DFT results

cubic zirconia(110) (distorted by relaxation) on top of nickel monoaluminide (110) / r²SCAN+rVV10 (remark: this method missed its lab check) / bulk static dielectric constant of the film material along the film normal: 37.8 / optical permittivity ε_opt of the film material (bulk crystal, along the film normal): 5.33
Pnma SrZrO3(010) on P-6m2 WC(10-10) / r²SCAN+rVV10 (remark: this method missed its lab check) / bulk static dielectric constant of the film material along the film normal: 36.0 / optical permittivity ε_opt of the film material (bulk crystal, along the film normal): 4.25
cubic hafnium oxide (110) (distorted by relaxation) on top of tungsten disilicide (101) / r²SCAN+rVV10 (remark: this method missed its lab check) / bulk static dielectric constant of the film material along the film normal: 31.9 / optical permittivity ε_opt of the film material (bulk crystal, along the film normal): 4.93
magnesium fluoride (110) on top of aluminum(100) / r²SCAN+rVV10 (remark: this method missed its lab check) / bulk static dielectric constant of the film material along the film normal: 5.29 / optical permittivity ε_opt of the film material (bulk crystal, along the film normal): 1.96
monoclinic alumina(100) on top of titanium aluminide (001) / r²SCAN+rVV10 (remark: this method missed its lab check) / bulk static dielectric constant of the film material along the film normal: 8.03 / optical permittivity ε_opt of the film material (bulk crystal, along the film normal): 3.01
silica(001) (P4_12_12) on top of zirconium nitride (100) / r²SCAN+rVV10 (remark: this method missed its lab check) / bulk static dielectric constant of the film material along the film normal: 3.85 / optical permittivity ε_opt of the film material (bulk crystal, along the film normal): 2.24
zirconium silicate (110) on top of ruthenium aluminide (100) / r²SCAN+rVV10 (remark: this method missed its lab check) / bulk static dielectric constant of the film material along the film normal: 12.5 / optical permittivity ε_opt of the film material (bulk crystal, along the film normal): 3.83
barium zirconate (100) on top of titanium carbide (100) / r²SCAN+rVV10 (remark: this method missed its lab check) / bulk static dielectric constant of the film material along the film normal: 50.1 / optical permittivity ε_opt of the film material (bulk crystal, along the film normal): 4.51
hafnium silicate (101) on top of nickel disilicide (110) / r²SCAN+rVV10 (remark: this method missed its lab check) / bulk static dielectric constant of the film material along the film normal: 11.4 / optical permittivity ε_opt of the film material (bulk crystal, along the film normal): 3.77
tetragonal hafnium oxide (001) on top of nickel(100) / r²SCAN+rVV10 (remark: this method missed its lab check) / bulk static dielectric constant of the film material along the film normal: 16.9 / optical permittivity ε_opt of the film material (bulk crystal, along the film normal): 4.48
P42/mnm MgF2(100) on P-6m2 WC(10-10) / r²SCAN+rVV10 (remark: this method missed its lab check) / bulk static dielectric constant of the film material along the film normal: 5.29 / optical permittivity ε_opt of the film material (bulk crystal, along the film normal): 1.96
lanthanum oxychloride (001) on top of bcc tungsten(100) / r²SCAN+rVV10 (remark: this method missed its lab check) / bulk static dielectric constant of the film material along the film normal: 10.5 / optical permittivity ε_opt of the film material (bulk crystal, along the film normal): 3.95
cubic lanthanum oxide (110) on top of platinum(110) / r²SCAN+rVV10 (remark: this method missed its lab check) / bulk static dielectric constant of the film material along the film normal: 16.6 / optical permittivity ε_opt of the film material (bulk crystal, along the film normal): 4.03
hexagonal silicon nitride (0001) on top of molybdenum(111) / r²SCAN+rVV10 (remark: this method missed its lab check) / bulk static dielectric constant of the film material along the film normal: 7.77 / optical permittivity ε_opt of the film material (bulk crystal, along the film normal): 4.09
ScAlN2(110) on top of copper(110) / r²SCAN+rVV10 (remark: this method missed its lab check) / bulk static dielectric constant of the film material along the film normal: 10.3 / optical permittivity ε_opt of the film material (bulk crystal, along the film normal): 5.37
calcium hydroxide (0001) on top of molybdenum(110) / r²SCAN+rVV10 (remark: this method missed its lab check) / bulk static dielectric constant of the film material along the film normal: 4.34 / optical permittivity ε_opt of the film material (bulk crystal, along the film normal): 2.49